formula  space group  method  near-Fermi-level density of states (DOS, window half-width ≈ 0.2 eV) [states/eV per atom]
CoGa₃Ge₂Sc₃  No. 189  LDA  0.318
NbPt₂SSe₅  No. 156  HSE06+D3(BJ)  0.242